According to hybrid DFT (HSE06), Ba2CaZn3O3S3 [No. 146] has a calculated band gap of 3.6 eV.
According to DFT (PBEsol), Li3Ag3In2Al4Se12 [No. 82] has a calculated band gap of 1.5 eV.
At the HISS level, Zr3NiO [Cmcm] shows a calculated band gap of 0.0 eV.
At the HISS level, CdHg5S4Te2 [No. 156] (under uniaxial strain of +3% in the [11-20] direction) shows a calculated band gap of 0.0 eV.
At the hybrid DFT (HSE06) level, SrMgSb [No. 139] (under 4 GPa pressure) shows a calculated band gap of 0.0 eV.
According to DFT (r2SCAN), HgZnCdSe3 [No. 9] (under uniaxial strain of -2% in the [010] direction) has a calculated band gap of 0.6 eV.
Experimentally, GaN (P63mc) at ambient pressure has a band gap of 3.4 eV (bulk). According to evGW@r²SCAN, GaN [No. 136] (under 8 GPa pressure) has a calculated band gap of 3.8 eV.
Experiment gives unstrained WB (β, orthorhombic Bf CrB-type, Cmcm) a band gap of 0 eV (metallic, no gap). According to hybrid DFT (HSE06), β-WB [Cmcm] (+1% uniaxial strain along [001], other dimensions held) has a calculated band gap of 0.0 eV.
At the hybrid DFT (HSE06) level, NbAl [No. 198] shows a calculated band gap of 0.0 eV.
At the SCAN level, Hf3WAl2 [P-3m1] shows a calculated band gap of 0.0 eV.
According to OFR2, Mg4Cu2SnGe [No. 187] has a calculated band gap of 0.0 eV.
According to hybrid DFT (HSE06), TaMoSi [Ima2] has a calculated band gap of 0.0 eV.
According to hybrid DFT (HSE06), LaIrGa5 [No. 123] (fixed LaCoGa5 cell) has a calculated band gap of 0.0 eV.
Experiment gives LiGaS2 (Pna21) a band gap of 4.15 eV. According to GW (G0W0@r²SCAN), LiGaS2 [No. 122] has a calculated band gap of 4.9 eV.
According to DFT-LDA, MoVS2Se2 [No. 156] (under 3 GPa pressure) has a calculated band gap of 0.0 eV.
At the hybrid DFT (HSE06) level, Mg2SnSiP4 [No. 82] shows a calculated band gap of 2.4 eV.